DFT results

In3GaSb4 [C2], Te substituting for Sb (site 1 of 2), 1 in 12
functional: PET-OMat-S (machine-learned potential)
ΔE_sub: -0.28 eV